Simulation summary

amorphous LaAlO3, reaction Al-O + H2 → Al-H + H-O of one molecule with one Al-O bond, at one 1.76 Å bond picked for a low transition state, with the attacked Al bonded to 4 O, and the leaving O to 1 Al and 3 La at angles of 84°, 123° and 131° to the bond, before the molecule comes / r²SCAN+rVV10 (remark: a learned potential made the glass) / Bader charge of the attacked Al: 2.47 e / Bader charge of the leaving O: -1.55 e